Simulation summary

Formula & Space group & Case & Functional & Result \\
\hline
RuCuNb2 & P4/mmm & - & PBEsol & incompressibility 210 GPa \\
In1 N2 Y1 & P$\bar{4}$m2, #115 & - & PBE0 & calculated direct gap E$_g$,dir 3.175 eV \\
Al1 Ga1 Li1 & P6$_3$/mmc, #194 & - & WC & calculated E$_g$ 0.00 eV \\
antifluorite Na2Se & Fm-3m & at 0.5 GPa & PBEsol on HSE06 bands+SOC & directionally averaged electron mobility at 300 K 112.9 cm²/(V s) \\